Simulation summary

lanthanum cobalt silver carbide (La2CoAgC) (space group #123) was studied in r2SCAN, where its absorptive part ε2 of the interband dielectric function averaged from 800 to 2500 nm equals 27.
BaAg2SnTe3Se (space group #1) was studied in r2SCAN+rVV10, where its electric field gradient Vzz at Ba equals 2.21 ×10²¹ V/m², its asymmetry parameter of the electric field gradient at Ba equals 0.80, its absolute value of the nuclear quadrupole coupling constant of barium equals 12.6 MHz, its highest pure quadrupole resonance frequency of barium equals 6.95 MHz, its electric field gradient Vzz at Sn equals 2.10 ×10²¹ V/m² and its asymmetry parameter of the electric field gradient at Sn equals 0.69.